Calculated properties

the reaction RuF* → Ru* + F* on Ru(0001) precovered with 11.8 O per nm² (1.02 nm² cell) was studied in harmonic transition-state theory on rev-vdW-DF2 (remark: this method missed its lab check on clean surfaces' barriers), where its log₁₀ of the forward rate constant kf (s⁻¹) at 200 °C equals 1.2, its log₁₀ of the forward rate constant kf (s⁻¹) at 300 °C equals 3.3 and its log₁₀ of the forward rate constant kf (s⁻¹) at 400 °C equals 4.7. A Ga atom (bonded to 5 O; 4.00 Å from the defect) at an O vacancy (charge 0; the missing O was bonded to 1 Ga and 2 Zn; nearest metals Ga at 1.6 Å, Zn at 1.7 Å, Zn at 1.7 Å, Zn at 3.0 Å and Zn at 3.2 Å) in In-Ga-Zn oxide (amorphous, 5:1:3 metal atomic ratio) was studied in HSE06 on r²SCAN geometries (remark: such values missed their lab check; a learned potential made the glass), where its ⁷¹Ga NMR quadrupolar coupling parameter C_Q equals -23.4 MHz. Within r²SCAN+rVV10, the reaction Ta-O + HF → Ta-F + H-O of one molecule with one Ta-O bond in Ta2O5 with an amorphous structure (average of 2 typical bonds) (remark: barely checked against measurements; a learned potential made the glass; probably about 0.2 eV too low, to judge by coupled cluster on molecules; the search is unsure in glasses with a metal; many such bonds gave no path; the molecule may have easier ways to react; at some sites the attacked bond doesn't fully break; at some sites a higher saddle may lie on the way) is found to have a transition state energy ETS (referenced to the free gas and pristine glass) of 1.30 eV. Mg-substituted wurtzite ZnO (50% of all cation sites) with substitution limited to every second c-plane cation layer (homogeneous ferroelectric switching via the layered hexagonal (h-BN-like) state, Zn24Mg24O48 supercell, zero external stress) was studied in r²SCAN, where its switched charge density along c divided by two (Ps) equals 79.8 μC cm⁻². gaseous YI was studied in ωB97M-V//PBE0-D3(BJ), where its relative energy of the triplet state (singlet = 0) equals 58.4 kJ/mol. An O atom (bonded to 2 In and 1 Ga; 3.97 Å from the defect) at interstitial H (charge -1; as H on metal; nearest metals Zn at 1.7 Å, In at 1.9 Å, Zn at 2.7 Å, In at 2.9 Å and Ga at 3.3 Å) in glassy InGaZnO4 was studied in r²SCAN (remark: not checked against measurements; a learned potential made the glass; usually not the lowest form at this charge; includes a lasting rearrangement of the glass; without the cell's charged background, about 0.2 eV higher per unit of positive charge; with the core hole its sign may differ), where its O 1s binding energy shift in the initial-state approximation, relative to the O mean in the pristine film equals -0.41 eV and its defect-induced initial-state shift in the O 1s binding energy of the same atom equals -0.03 eV. Within HISS, the N interstitial in beta-Ga2O3 (overall spin moment 2 μB when the defect charge is +1, 1 μB when it is 0, metastable arrangement when it is +1) (remark: the host also self-traps holes; such barriers missed their lab check, and real ones can be far lower) is found to have a height of the crossing point above the initial-state minimum in the configuration coordinate diagram, hole capture at q = 0 of 0.31 eV and a Marcus barrier height for hole trapping at the defect with charge 0 of 0.19 eV. Within ωB97X-D3(BJ), gaseous POF3⁺ (doublet, cation of: phosphoryl fluoride) is found to have a Hirshfeld charge of the phosphorus atom of 0.84 e, a Hirshfeld charge of the oxygen atom of 0.07 e, a Hirshfeld charge per F atom of 0.03 e, a Hirshfeld spin population on the P atom of 0.07, a Hirshfeld spin population on the O atom of 0.88 and a Hirshfeld spin density on each fluorine atom of 0.01. Within transition-state theory on optB88-vdW//r²SCAN+rVV10, tricarbonyl(2,3-dimethylbutadiene)ruthenium adsorbed on Si(100)-(2×1), with one H on each dimer atom (1.18 nm² cell, gas at 10 Pa) (remark: not checked against measurements) is found to have a log10(θ) at adsorption-desorption equilibrium for the intact molecule, 250 °C, reactions ignored of -7.7. ZrO2:C (3.12 cat%) in the monoclinic P21/c phase (unstressed, disorder represented by a single Zr31CO64 quasirandom cell) was studied in HSE06 (remark: not checked against measurements), where its orientationally averaged ε∞ equals 4.43. Within a mean-field microkinetic model on optB88-vdW//rev-vdW-DF2 (worse than guessing on published processes), thermal ALD of Mo on Mo(110) from MoHCp(CO)3, then HI, then H2 (doses: 10 Pa for 2 s then 100 Pa for 10 s then 100 Pa for 10 s, with 5 s purges) (remark: this model missed its lab check; the model has no sink for the precursor's carbon, so any that stays limits growth; no growth of Mo, with solid C favoured; that may be false, as this functional puts deposition too far uphill; not yet steady) is found to have a net growth per cycle of molybdenum at a deposition temperature of 100 °C of 0.00 atoms/nm². The band of the bend of OH bonded to Si (mixed with the rock of CH3 bonded to N; the highest in wavenumber of 3 such; one mode per cell) at the reacting site after the step O-H* + HfCp(NMe2)3 → O-Hf(C5H5)(NMe2)2* + HNMe2 on α-cristobalite SiO2(101) with 4.9 single silanols per nm² (1.6 nm² cell) was studied in r²SCAN+rVV10 (remark: such values missed their lab check in r2SCAN+rVV10; the product may have lower forms), where its harmonic vibrational frequency equals 1186 cm-1. Interstitial O in ZnTe (F-43m) was studied in HSE06 (remark: a further charge may be stable; a lower state may be missing; this method missed its lab check), where its highest stable charge state equals 0.00 e and its lowest stable charge state q equals -2 e. The reaction Si-H + H2O → Si-OH + H2 of one molecule with one Si-H bond in hydrogenated amorphous silicon nitride (SiN:H) with 20% H (modelled as Si44N62H26) (at one 1.48 Å bond picked as typical, with the attacked Si bonded to H at 1.48, N at 1.74, N at 1.75 and N at 1.78 Å, and the leaving H to 1 Si) was studied in transition-state theory on r²SCAN+rVV10 (remark: not checked against measurements; the glass is a bond-switching model; may be several orders of magnitude too high; no tunnelling or back reaction), where its log10 of the reaction rate constant k in s⁻¹ at 25 °C, starting from the molecular precursor state beside the bond equals -22.2 and its log10 of the number of reactions per bond per second at 25 °C when equilibrated with the gas at 1 bar equals -22.2. A (111)-oriented surface of cubic Al (Fm-3m, #225) (non-reconstructed) was studied in LDA on rescaled PBEsol geometries (remark: not checked against measurements), where its surface formation energy equals 0.98 J m-2. Experiment gives Al (Fm-3m) a mean surface energy of 0.98 J/m². gaseous YI2(OH) (name: hydroxodiiodoyttrium) was studied in binary-encounter-Bethe (BEB) theory on Hartree-Fock orbitals with an ωB97M-V threshold (remark: not checked against measurements; Hartree-Fock's electronic state may differ from DFT's), where its peak total electron-impact ionisation cross-section equals 16.3 Å² and its electron energy at which the ionization cross section peaks equals 58 eV.